Simulation summary

Compound  Space group  Method  net magnetic moment μ [μB/atom]
Ni9SnGe2  P4/mmm  r²SCAN  0.04
orthorhombic manganese iron germanide (Mn₃FeGe₂)  #72  r²SCAN  0.00
V5CoRu6  Cmmm  r²SCAN  0.03
orthorhombic CeYGa₃ intermetallic  #63  r²SCAN  0.00